| Compound | Symmetry | Case | Method | Remark | Integrated spin density summed over all Al sites [electrons] | Integrated spin density summed over all Ga sites [electrons] | Integrated spin density summed over all O sites [electrons] | Integrated spin density summed over all Zr sites [electrons] |
|---|---|---|---|---|---|---|---|---|
| α-Al₂O₃ | R3̄c, no. 167 | zirconium-gallium pair (Zr(Al)–Ga(Al)), charge 0, spin 1/2, about C1 symmetry | r2SCAN on HSE06 geometries | this charge is never the stable one | 0.03 | 0.00 | 0.27 | 0.70 |